Computed values

| compound | symmetry | theory | computed bandgap [eV] |
|---|---|---|---|
| hexagonal Hf4ZnAlO2 | P-6m2 | hybrid DFT (HSE06) | 0.00 |